Al3Ga2Zn2 in #2, Vac_Al^× center (next to 6 Al, 2 Ga and 4 Zn), 28-atom host supercell by r²SCAN → density of states within about 0.4 eV of the Fermi level 0.345 states/eV per atom
IrLaSiP in #129, Si_Ir^× center, 32-atom host supercell by HSE06 → density of states within about 0.4 eV of the Fermi level 0.269 states/eV per atom
Ga2Te4Se in #12 by rVV10 → shear modulus (Hill average) 13.42 GPa, Young's modulus (Hill average) 33.81 GPa, highest zone-centre vibration of the computed cell 231.9 cm⁻¹, Poisson's ratio (Hill average) 0.260
NdNaO2(001) in #141, 5.3 Å thick film by PBEsol → net magnetic moment 0.75 μB/atom
Al2Ga3InSb6 in #5 by sX-LDA → calculated widest gap near the Fermi level 0.644 eV, calculated gap between filled and empty levels 0.644 eV
ordered Mg0.5Cd0.125Zn0.375O in #1, Vac_O^× center (site 4 of 8), 32-atom supercell, referenced to the pure elements by r²SCAN → formation energy 3.51 eV
CdYCsBr6 in #149 by PET-OMAD-S (machine-learned potential) → formation energy -1.67 eV/atom
Cu2CaO3 in #59, Sb_Cu center, 1/16 substitution by LDA (remark: doubtful: it includes the strain energy of another functional's geometry) → substitution energy 0.15 eV
MoB in #15 by r2SCAN-L → density of states within about 0.4 eV of the Fermi level 0.437 states/eV per atom
SrAg2GeSi in I4mm, (100) surface, 8.7 Å film by HISS → calculated band gap 0.00 eV
Hf4C2AsS in #187 by BEEF-vdW → density of states within about 0.2 eV of the Fermi level 0.347 states/eV per atom
SnZnBa in #36 by BEEF-vdW → density of states within about 0.4 eV of the Fermi level 0.371 states/eV per atom
GaCu4P10 in #160, Ag_Cu center (6-fold site), 1/8 substitution by r²SCAN → lattice constant a 7.096 Å, lattice constant c 17.67 Å, mean distance from the doped site to its 6 nearest neighbours 2.608 Å, change in volume per atom 1.726 %
PuCl3 in #176 by LDA+U (remark: doubtful) → density of states within about 0.2 eV of the Fermi level 1.064 states/eV per atom, spin polarisation near the Fermi level 100 %
Al3MgBa2Ge4 in #115, Vac_Ge^× center (site 3 of 3), 30-atom host supercell by r²SCAN → mean outward shift of the defect site's first shell of neighbours -0.146 Å, largest shift of a host atom 0.295 Å
SmAsTe(010) in #62, 4.0 Å thick film by PBEsol → density of states within about 0.2 eV of the Fermi level 3.354 states/eV per atom, spin polarisation near the Fermi level 99.90 %, largest spin moment on one atom 5.680 μB
ZrPbO3 in #74, Cu_Pb center, 1/8 substitution by BEEF-vdW (remark: doubtful: the moment doesn't fit the electron count, so bands are partly filled on this k-mesh) → net spin moment of the cell 0.818 μB, largest spin moment on one atom 0.444 μB
Sn3Ge2S2Se8 in P-3m1, Cl substituting for S, 1 in 6 by HSE06+D3(BJ) → substitution energy 0.20 eV
KH4F5 in #88, Se_F center (3-fold site), 1/20 substitution by PBEsol (remark: doubtful: the result may have an error that comes from the set-up or the analysis) → largest spin moment on one atom 0.146 μB
Ca2PtGe3 in P6/mmm, Na substituting for Ca (next to 8 Ge and 4 Pt), 1 in 8 by r2SCAN+SOC (remark: doubtful: it includes the strain energy of another functional's geometry) → substitution energy 1.67 eV
AlGa4Y in #51, Vac_Ga^× center (next to 4 Al, 6 Ga and 2 Y), 48-atom host supercell by PBEsol → density of states within about 0.4 eV of the Fermi level 0.376 states/eV per atom
ordered W0.75Mo0.25S1.75Se0.25 in #6 by r2SCAN+D3(BJ) → calculated band gap 1.04 eV
Ni3Ti5(110) in #123, 6.3 Å thick film by HSE06 → calculated band gap 0.00 eV
InSbSe3(100) in #62, 5.0 Å thick film by PBEsol+D3(BJ) → ionization energy 5.29 eV
SrB2C2 in #140 by r²SCAN → calculated smallest direct gap 0.793 eV
Cu6BaAs2 in #123, Ge_As center, 1/8 substitution by r2SCAN+SOC → substitution energy 0.87 eV
Zn4PtPd12La6 in #38, dopants on nearby sites by PET-OMAD-S (machine-learned potential) → interaction energy of the pair (negative for attraction) 0.450 eV
B-Ta2O5, In_Ta center, 1/8 substitution by mBJ → net spin moment of the cell 2 μB, largest spin moment on one atom 0.776 μB
alpha-Sn in Fd-3m, Mo substituting for Sn, 1 in 32 by r2SCAN+rVV10 → substitution energy 3.16 eV
Pt7In in Fm-3m by rev-vdW-DF2 → density of states within about 0.4 eV of the Fermi level 1.037 states/eV per atom
Pt2Au3Ag2 in C2/m, (100) surface, 9.5 Å film by r²SCAN → density of states within about 0.2 eV of the Fermi level 0.462 states/eV per atom
Ti3NbCo8 in Cm, Ta substituting for Ti (next to 12 Co and 4 Ti), 1 in 9 by r2SCAN+SOC (remark: doubtful: the cells may differ in a second way, such as a distortion that only some of them made, so their differences needn't come from the stated change) → density of states within about 0.4 eV of the Fermi level 1.288 states/eV per atom